Calculated properties

HSE06 ΔSCF on r2SCAN+rVV10 geometries run on α-quartz SiO₂(0001) surface at a geminal hydroxyl coverage of 9.7 nm⁻², Si atom (in C3H9Si; bonded to 3 C, and to O of the surface) of the adsorbed product of the step O-H* + SiMe3(NMe2) → O-SiMe3* + HNMe2, adsorbed at a surface density of 0.70 × 10¹⁴ per cm² (remark: its lab check passed, but had no case like this; the product may have lower forms) finished: Si 2p3/2 binding energy (referenced to the vacuum level of the adsorbate-free surface, calibrated to one measured line) = 106.58 eV, silicon 2p3/2 core-electron binding energy shift (ΔCEBE) from the same level in the substrate = -2.15 eV